Computed values

With RPBE//PBE0-D3(BJ), we obtain for the gas-phase reaction SiI(CH3)3 → SiI(CH3)2 + CH3 (remark: not checked against measurements) a molar reaction enthalpy at 298 K of 329.0 kJ mol⁻¹.

With CCSD(T)//PBE0-D3(BJ), we obtain for the gas-phase reaction Si(OEt)4 + H2O → Si(OH)(OEt)3 + EtOH (remark: not checked against measurements) an enthalpy change of the reaction at 298 K of 7.5 kJ mol⁻¹.

With CCSD(T)//PBE0-D3(BJ), we obtain for the gas-phase reaction MoCl5 + NH3 → MoCl4(NH2) + HCl (remark: not checked against measurements) an enthalpy change of the reaction at 298 K of -24.9 kJ mol⁻¹.

Calculations on the gas-phase reaction Zr(N(CH3)2)4 → Zr(N(CH3)2)3 + N(CH3)2 with r2SCAN+rVV10//PBE0-D3(BJ) (remark: not checked against measurements) yield a molar reaction enthalpy at 298 K of 339.4 kJ mol⁻¹.